{"formula": "WCl6 adsorbate on a hydroxylated monoclinic HfO2(-111) surface with terminal and bridging OH coverages of 2.3 and 2.3 per nm², respectively", "case": "adsorbed as the whole molecule, 0.76 per square nanometre", "xc": "RPBE-D3//r²SCAN+rVV10", "remark": "not checked against measurements; at best metastable, as a reacted form is lower in r2SCAN+rVV10; a bond of the surface opens", "adsorption energy E_ads (negative = exothermic) [eV]": -0.66}
{"formula": "SiMe2Cl2 adsorbed on Si(100)-(2×1), with one OH and one H on each dimer, and every OH on the same side of the row", "case": "adsorbed as the whole molecule, 0.85 per square nanometre", "xc": "ωB97M-V//r²SCAN+rVV10", "remark": "not checked against measurements", "adsorption energy E_ads (negative = exothermic) [eV]": -0.48}
{"formula": "InMe3 adsorbed on α-cristobalite SiO2(101) with 4.9 Si-CH3 per nm²", "case": "coverage 0.61 per nm², intact", "xc": "rev-vdW-DF2//r²SCAN+rVV10", "remark": "not checked against measurements", "adsorption energy E_ads (negative = exothermic) [eV]": -0.40}
{"formula": "Al(CH3CH(CH2)CH3)3 adsorbed on Al/Ni-terminated NiAl(110) precovered with 7.3 CO per nm²", "case": "cell cross-section 1.64 nm^2", "xc": "rev-vdW-DF2", "remark": "this method missed its lab check on clean surfaces; it may split as it lands", "E_ads (negative if bound) [eV]": -0.67}
{"formula": "atomic Cl adsorbed on Mo(110) precovered with 6.2 I per nm²", "case": "1.12 nm² cell", "xc": "optB88-vdW//rev-vdW-DF2", "remark": "the same calculation in rev-vdW-DF2 missed its lab check on clean surfaces", "E_ads (negative if bound) [eV]": -3.87, "adsorption energy difference from the bare surface (positive if weaker) [eV]": 0.50}
{"formula": "IrH(PF3)4 on the Si-terminated IrSi(011) surface (axes b < a < c)", "xc": "rev-vdW-DF2", "remark": "this method missed its lab check", "E_ads (negative if bound) [eV]": -0.95, "formation energy relative to Ir(s), HF(g), PH3(g) and H2(g) [eV]": -8.55}
{"formula": "SiF4 adsorption complex on OH-covered amorphous Al2O3, with 7.2 OH groups/nm²", "case": "adsorbed as the whole molecule, 0.90 per square nanometre", "xc": "HSE06-D3//r²SCAN+rVV10", "remark": "not checked against measurements; one small patch, and a learned potential made the glass; the surface is metastable, as it has a lower form; a bond of the surface opens", "adsorption energy E_ads (negative = exothermic) [eV]": -1.13}
{"formula": "Mo(NtBu)2(NMe2)2 adsorbed on β-Si3N4(0001) with 6.0 F and 6.0 NH per nm²", "case": "adsorbed as the whole molecule, 0.67 per square nanometre", "xc": "RPBE-D3//r²SCAN+rVV10", "remark": "not checked against measurements", "adsorption energy E_ads (negative = exothermic) [eV]": -0.68}